First-principles data

Within DFT (PBEsol), In2CS (R3m) is found to have a length of lattice vector a of 3.795 Å, a length of lattice vector c of 19.82 Å, a mass density of 5.516 g/cm^3 and a mean nearest-neighbor separation of 2.269 Å.
Within PET-MAD-S 1.6 (machine-learned potential), In4Te2SeS (P3m1) (remark: doubtful: it includes the strain energy of another functional's geometry) is found to have an E_f of -0.56 eV/atom.
PbYGaO4 (lead yttrium gallium oxide) (I4mm) was studied in HSE06@PBE, where its calculated minimum vertical band gap equals 2.442 eV.
MnFeCo3Ni3 intermetallic (P-4m2) (at 3 GPa) was studied in MEAM (force field), where its volume equals 11.1 Å³/atom.
Mg2ZnO3 (magnesium zinc oxide) (P-3m1) (-0.8% uniaxial strain along [1-100]) was studied in DFT (LDA), where its volume equals 9.3 Å³/atom.
Within PBE0@PBE, CaBe2CS (P3m1) (+2.4% biaxial strain in the (0001) plane) is found to have a calculated minimum vertical band gap of 4.166 eV.
Sn2Si3GeP8 (Pm) was studied in PET-MAD-S 1.6 (machine-learned potential) (remark: without LO-TO splitting), where its highest-frequency Γ mode without LO–TO splitting equals 531 cm-1.
Within PBE+U+D3(BJ), AuAlO2 (P3m1) is found to have a calculated band gap of 0.00 eV.
Rb2MgZnF6 (rubidium magnesium zinc fluoride) (P4/mmm) was studied in DFT (PBEsol) (remark: doubtful), where its hole eff. mass (directional harmonic avg.) equals 1.167 m_e.
Within DFT (PBEsol), ReMoO6 (P4mm) is found to have an electronic density of states near the Fermi level (within about 0.2 eV) of 0.165 states/eV per atom, a Hill shear modulus of 104.0 GPa, a VRH Young's modulus of 269.4 GPa, an elastic stiffness coefficient c11 of 365.4 GPa, an elastic stiffness coefficient c12 of 233.6 GPa and an elastic stiffness coefficient c13 of 114.3 GPa.
Ag2Ni3SbO8 (R-3m) (at 4 GPa) was studied in DFT (PBEsol), where its relative volume change equals -2.462 %.
Within PET-OMat-S (machine-learned potential), Os3NiSb3As5 (Pm) is found to have a bulk modulus of 130 GPa.
Within PET-OMat-S (machine-learned potential), Mg2Zn2Si4P3N5 (P1) (-2% uniaxial strain along [100]) is found to have a strain energy E_s of 4.200 meV/atom and an applied uniaxial stress (σ > 0 for tension) of -4.776 GPa.
Within DFT (r2SCAN), WF3 (R-3c) is found to have an electronic density of states near the Fermi level (within about 0.2 eV) of 1.002 states/eV per atom.
monoclinic rubidium tantalate (+1.2% uniaxial strain along [010]) was studied in PET-OMAD-S (machine-learned potential), where its strain energy E_s equals 0.919 meV/atom and its applied uniaxial stress (σ > 0 for tension) equals 1.511 GPa.
Pb2BiTaO6 (lead bismuth tantalum oxide) (P4/mmm) was studied in BLYP, where its E_f equals -1.67 eV/atom.
Within PBE+D3(BJ), TiSnS4 (titanium tin sulfide) (P-3m1) (+0.8% biaxial strain in the (0001) plane) is found to have a strain energy E_s of 1.197 meV/atom and an average in-plane normal stress (+ tensile, − compressive) of 1.268 GPa.
Within PET-MAD-S 1.6 (machine-learned potential), InGa2B3As2P4 (P1) is found to have a Debye characteristic temperature from elastic data of 481.4 K.
Within SevenNet-0 (machine-learned potential), LaScO3 (lanthanum scandate) (P2/m) is found to have a lowest optical phonon frequency at Γ (imaginary shown as negative) of -126.6 cm-1.
ordered Zr0.2Ti0.8N (Immm) was studied in GFN1-xTB (tight binding), where its volume equals 9.4 Å³/atom.
Ti3Co3GeSi2 (P-62m) (at 12 GPa) was studied in DFT (PBEsol), where its electronic density of states near the Fermi level (within about 0.2 eV) equals 0.702 states/eV per atom.
tetragonal LaOF (P4/nmm) was studied in DFT (PBEsol) (remark: without LO-TO splitting), where its highest-frequency Γ mode without LO–TO splitting equals 488 cm-1.
Within DFT (r2SCAN), CsCl-type ScAl (+4.5% biaxial strain in the (111) plane) is found to have a calculated band gap of 0.00 eV.
Within DFT (PBEsol), SnSi6Ge7 (R3m) (-1% uniaxial strain along [0001]) is found to have a strain energy E_s of 1.086 meV/atom and an applied uniaxial stress (σ > 0 for tension) of -1.456 GPa.